Simulation summary

Formula; System; Method; Remark; E_seg,5→3 (negative if favorable) [eV]
clean (11-20) surface of AlN; neutral Mg atom on Al's site, 1.07 nm² cell; HSE06-D3(BJ)//r2SCAN+rVV10; "r2SCAN+rVV10 missed its lab check; a state is metallic, and so sensitive to the k-mesh; its electronic state is in doubt"; -0.15